Calculated properties

Compound  Case  Theory  Remark  ΔE for moving the solute from an interstitial site in bulk CoSi2 to the segregation site (negative = downhill) [eV]
interstitial F at the Σ11 (113)[1-10] symmetric tilt grain boundary in fluorite CoSi2  most stable interstitial site, one solute atom per 0.94 nm²  r2SCAN meta-GGA  not checked against measurements  -2.79